Computed values

DD-PBE0 on HSE06 geometries predicts that a Ti atom occupying a Si lattice site paired with a Be atom occupying a Si lattice site in 4H-SiC (space group P63mc, #186) (4H polytype, charge 0, spin 1, on the hexagonal site of Si and the quasi-cubic site of Si, about Cs symmetry, nucleus: C with 1 Be at 1.79 Å, 2 Si at 1.85 Å and 1 Ti at 2.01 Å, 3.03 Å from the atom with the most spin) has an isotropic ¹³C hyperfine coupling a of 17.3 MHz, an axial ¹³C hyperfine coupling b (A∥ = a + 2b) of 12.4 MHz and a net spin on the atom (in its Voronoi cell) of 0.278 electrons.
DD-PBE0 on HSE06 geometries predicts that an Ag substitutional in C (space group Fd-3m, #227) (charge +1, spin 1, about C3v symmetry, nucleus: C with 3 C at 1.48 to 1.51 Å and 1 Ag at 1.89 Å, with the most spin, mean of 3 alike) has an isotropic ¹³C hyperfine coupling a of 24.2 MHz, an axial ¹³C hyperfine coupling b (A∥ = a + 2b) of 23.9 MHz and a net spin on the atom (in its Voronoi cell) of 0.385 electrons.